Simulation summary

formula & functional & frequency of the strongest IR mode [cm-1] & intensity of the strongest infrared line [km/mol] & total infrared absorption intensity [km/mol] & maximum polar-mode LO frequency ω_LO [cm-1] \\
\hline
augelite (Al₂(PO₄)(OH)₃) & r²SCAN & 3702 & 1131 & 10092 & 3730 \\